Simulation summary

TaLi5Zn4 (space group P4/mmm) by MACE-MPA-0 (machine-learned potential) → mean atomic volume 15.6 A^3/atom
tetragonal NbPt2Ni (space group #139) by PET-OMat-S (machine-learned potential) → mean atomic volume 14.8 A^3/atom
tetragonal AlMnPd6 (space group #123) by PBEsol → mean atomic volume 14.2 A^3/atom
Cd3Hg2ZnTe6 (space group P3m1) by Stillinger-Weber (force field) → compression modulus 45 GPa
monoclinic TiSnPt2S8 (space group #12), under uniaxial strain of +1.6% in the [001] direction by PBEsol → mean atomic volume 20.6 A^3/atom
tetragonal GdYIn2Al4 (space group #123) by HSE12s → transverse wave speed c_T in a polycrystalline solid 3.050 km/s, Debye temperature from elastic constants 362.5 K
tetragonal ordered Mg0.5Cd0.25Hg0.25Te (space group #82), under biaxial strain of +3% in the (001) plane, other dimensions fixed by DD-RSH-CAM → calculated E_g^dir 1.756 eV
MgFe4Ga3 (space group R-3m), at 8 GPa by SevenNet-0 (machine-learned potential) → mean atomic volume 12.0 A^3/atom